First-principles data

We ran harmonic transition-state theory on rev-vdW-DF2 on the reaction Ru(CH2CHCHCH2)(PhEt)* → Ru(CH2CHCHCH)(PhEt)* + H* on Ru(0001) precovered with 7.5 O per nm² (1.59 nm² cell, PhEt: ethylbenzene) (remark: this method missed its lab check on clean surfaces' barriers; the barrier may be far too high, as the path may not begin at the reactant's lowest pose; may be too fast, as any rise to the separated fragments isn't counted) and found that its log10(sr) at 300 °C, with sr the reactive sticking coefficient without blocking by the layer is 0.0.
When the surface reaction H2O2_ads → OOH_ads + H_ads on Mo(110) with 8.9 × 10¹⁴ cm⁻² of preadsorbed Cl (lateral cell area: 1.12 nm²) is calculated with harmonic transition-state theory on rev-vdW-DF2 (remark: this method missed its lab check on clean surfaces' barriers; only an estimate, as no saddle converged; may be too fast, as any rise to the separated fragments isn't counted; a reactant or product has no intact minimum), the log10(sr) at 300 °C, with sr the reactive sticking coefficient without blocking by the layer is -8.1.
When the reaction Rh(cod)(Cp)* → Rh(cod)* + (Cp)* on Rh(211) precovered with 7.9 O per nm² (1.78 nm² cell, cod: 1,5-cyclooctadiene) is calculated with harmonic transition-state theory on optB88-vdW//rev-vdW-DF2 (remark: the same calculation in rev-vdW-DF2 missed its lab check on clean surfaces' barriers; the layer rearranges into a higher form than its reference, and a lower one may exist; may be too fast, as any rise to the separated fragments isn't counted), the log10(sr) at 300 °C, with sr the reactive sticking coefficient without blocking by the layer is 0.0.
When the acetylacetonate complex Ir(acac)(CO)2* splitting into Ir(acac)(CO)* and CO* on Ir(211) precovered to 5.5 H per nm² (1.82 nm² cell, acac: acetylacetonate) is calculated with harmonic transition-state theory on RPBE//rev-vdW-DF2 (remark: may be too fast, as any rise to the separated fragments isn't counted), the log10(sr) at 300 °C, with sr the reactive sticking coefficient without blocking by the layer is -2.1.